DFT results

## the reaction Mo((CH3)3CN)2(N(CH3)2)2* → Mo((CH3)3CN)2(CH3NCH2)(N(CH3)2)* + H* on Si-terminated tetragonal MoSi2(112)
rev-vdW-DF2 results
remark: the surface itself rearranges; the barrier may be far too high, as the path may not begin at the reactant's lowest pose
C–H distance in the transition state, breaking bond: 1.62 angstrom
absolute value of the transition-state imaginary frequency, frozen slab: 656 cm⁻¹
net Bader charge on the adsorbate in the activated complex: -2.06 e
ΔZPE‡ (forward): -0.10 eV

## F-terminated Si(110) (one F per surface Si atom), etch step (*Si)(*SiF)SiF2 + H(g) → (*Si)SiHF2 + *SiF• (H• breaking the Si-Si chain bond; once the site has reacted with 1 F2), 1.25 nm² cell
HSE06-D3(BJ)//r2SCAN+rVV10 results
remark: not checked against measurements
E_rxn (product minus isolated reactants): -1.26 eV

## step from cyclo[C(C(C)(CH3))CHCHC(CH)CHCH]* and O* (initial state) to cyclo[C(C(C)(CH3))CHCHC(C)CHCH]* and OH* (final state) on the Ru(10-11) facet
r2SCAN+rVV10//rev-vdW-DF2 results
remark: the same calculation in rev-vdW-DF2 missed its lab check
Ea relative to separately adsorbed reactants: 1.29 eV

## bare Co(0001), reaction [C4H9S]* + Hf(NMe2)4 → NMe2* + [C4H9S]Hf(NMe2)3 (Hf(NMe2)4 = tetrakis(dimethylamido)hafnium) at a full inhibitor layer of butanethiol (bound by BuSH → C4H9S* + ½ H2; 6.1 per nm²), 1.47 nm² cell
rev-vdW-DF2//r2SCAN+rVV10 results
remark: not checked against measurements; a surface atom is drawn up, over an unknown barrier; an inhibitor lifts off the surface, over an unknown barrier; from a constrained structure, not a true saddle
TS energy relative to separated reactants: 4.30 eV
reaction barrier from the adsorbed state: 4.73 eV